DFT results

SiO2 (amorphous, 4.1 surface F per nm²), surface O atom (bonded to Si, and to C of the adsorbate; 1.1 Å below the adsorbate-free surface's top heavy atom) beside reacted MeCHO (inserted into a surface Si-O bond), θ = 0.69 nm⁻² / r2SCAN on r2SCAN+rVV10 geometries (remark: one small patch, and a learned potential made the glass; the surface is metastable, as it has a lower form; other products may be lower) / Bader charge of O (ground state): -1.40 e / Bader charge of O (with the core hole, counting its charge): -0.78 e
hydroxylated m-HfO2(-111) with terminal and bridging OH coverages of 2.3 and 2.3 nm⁻², surface O atom (bonded to Hf, and to Si of the adsorbate; accepting an H bond from O; level with the adsorbate-free surface's top heavy atom) beside the adsorbed product of the step O-H* + Si2Cl6 → O-Si(SiCl3)Cl2* + HCl (SiCl3 = trichlorosilyl), θ = 0.76 nm⁻² / r2SCAN on r2SCAN+rVV10 geometries (remark: the product may have lower forms) / Bader charge of O (ground state): -1.46 e / Bader charge of O (with the core hole, counting its charge): -0.86 e